{"formula": "AsSb", "sg": "Pmma", "case": "Pmma order with 67% unlike pairs", "xc": "r2SCAN+D3(BJ)", "energy difference ΔE with respect to the Imm2 ordered configuration [meV atom⁻¹]": 51.17}
{"formula": "Cu₂GeS₃", "sg": "Cm", "case": "Cm order", "xc": "DFT-HSE06", "remark": "doubtful: it includes the strain energy of another functional's geometry", "energy difference ΔE with respect to the Imm2 ordered configuration [meV atom⁻¹]": 115.0}
{"formula": "BaSrZr2O6", "sg": "Pmma", "case": "Pmma order with 33% unlike pairs", "xc": "DFT-PBEsol", "energy difference ΔE with respect to the Imm2 ordered configuration [meV atom⁻¹]": -0.502}
{"formula": "Hg3S2Te", "sg": "Cc", "case": "Cc order", "xc": "PET-OMat-S (machine-learned potential)", "energy difference ΔE with respect to the Imm2 ordered configuration [meV atom⁻¹]": -2.181}
{"formula": "SnSc2Se2Te2", "sg": "P1", "xc": "DFT (LDA)", "remark": "doubtful: it includes the strain energy of another functional's geometry", "energy difference ΔE with respect to the Imm2 ordered configuration [meV atom⁻¹]": 6.231}
{"formula": "CsNa₂RbSSe", "sg": "Amm2", "xc": "DFT-HSE06", "energy difference ΔE with respect to the Imm2 ordered configuration [meV atom⁻¹]": -0.912}
{"formula": "N₂NbV", "sg": "Pmm2", "xc": "PET-OMat-S (machine-learned potential)", "energy difference ΔE with respect to the Imm2 ordered configuration [meV atom⁻¹]": 18.27}
{"formula": "Ag₂GeS₃", "sg": "P1", "xc": "WC", "remark": "doubtful: it includes the strain energy of another functional's geometry", "energy difference ΔE with respect to the Imm2 ordered configuration [meV atom⁻¹]": 99.01}
{"formula": "BrI₂Na₃", "sg": "Cc", "case": "P1 order with 56% unlike pairs", "xc": "DFT-HSE06", "remark": "doubtful: it includes the strain energy of another functional's geometry", "energy difference ΔE with respect to the Imm2 ordered configuration [meV atom⁻¹]": -0.589}
{"formula": "As₃La₄PPd₂Pt₂", "sg": "Pmm2", "xc": "SevenNet-l3i5 (machine-learned potential)", "energy difference ΔE with respect to the Imm2 ordered configuration [meV atom⁻¹]": -0.064}
{"formula": "Li2SnTe3", "sg": "Cm", "case": "Cm order", "xc": "DFT-PBEsol", "energy difference ΔE with respect to the Imm2 ordered configuration [meV atom⁻¹]": 56.46}
{"formula": "In₂N₅Sc₂Y", "sg": "C2/c", "xc": "DFT-HSE06", "remark": "doubtful: it includes the strain energy of another functional's geometry", "energy difference ΔE with respect to the Imm2 ordered configuration [meV atom⁻¹]": -1.704}
{"formula": "Cu₂KNaS₂", "sg": "Cm", "case": "Cm order with 64% unlike pairs", "xc": "DFT-r2SCAN", "energy difference ΔE with respect to the Imm2 ordered configuration [meV atom⁻¹]": 0.005}
{"formula": "AsGa₅N₂P₂", "sg": "C2", "case": "C2 order", "xc": "DFT-HSE06", "remark": "doubtful: it includes the strain energy of another functional's geometry", "energy difference ΔE with respect to the Imm2 ordered configuration [meV atom⁻¹]": -2.120}
{"formula": "As₂Se₂TiZr", "sg": "C2/c", "xc": "DFT (LDA)", "remark": "doubtful: it includes the strain energy of another functional's geometry", "energy difference ΔE with respect to the Imm2 ordered configuration [meV atom⁻¹]": 3.936}
{"formula": "Ag₃Pd₅", "sg": "C2/m", "case": "C2/m order with 46% unlike pairs", "xc": "EAM (force field)", "energy difference ΔE with respect to the Imm2 ordered configuration [meV atom⁻¹]": -4.920}